Calculated properties

Crystal & Space group & Functional & Result \\
\hline
TaRhGa & P-62m & r²SCAN & mean Bader basin volume (Ta) 14.2 Å³; mean Bader basin volume (Rh) 17.7 Å³; mean Bader basin volume (Ga) 13.8 Å³ \\
ScMgSn3 & Pbcm & r²SCAN & mean Bader basin volume (Sc) 13.1 Å³; mean Bader basin volume (Mg) 7.3 Å³; mean Bader basin volume (Sn) 32.6 Å³ \\
Fr2Cd2Te2S & C2/m & r²SCAN+rVV10 & mean Bader basin volume (Fr) 44.4 Å³; mean Bader basin volume (Cd) 22.6 Å³; mean Bader basin volume (Te) 48.7 Å³; mean Bader basin volume (S) 33.1 Å³ \\
MgGaMoO4 & Imma & r²SCAN+U & mean Bader basin volume (Mg) 4.5 Å³; mean Bader basin volume (Ga) 8.9 Å³; mean Bader basin volume (Mo) 11.8 Å³; mean Bader basin volume (O) 12.9 Å³ \\
Sc6PdGa5 & Cmmm & r²SCAN & mean Bader basin volume (Sc) 11.9 Å³; mean Bader basin volume (Pd) 25.9 Å³; mean Bader basin volume (Ga) 25.1 Å³ \\
SrGa2As2 & R-3m & r²SCAN+rVV10 & mean Bader basin volume (Sr) 19.2 Å³; mean Bader basin volume (Ga) 19.0 Å³; mean Bader basin volume (As) 31.7 Å³ \\
MgInVS4 & Imma & r²SCAN & mean Bader basin volume (Mg) 6.6 Å³; mean Bader basin volume (In) 14.7 Å³; mean Bader basin volume (V) 10.1 Å³; mean Bader basin volume (S) 28.7 Å³ \\
MnAu4Ga & P-1 & r²SCAN & mean Bader basin volume (Mn) 11.1 Å³; mean Bader basin volume (Au) 19.5 Å³; mean Bader basin volume (Ga) 12.7 Å³ \\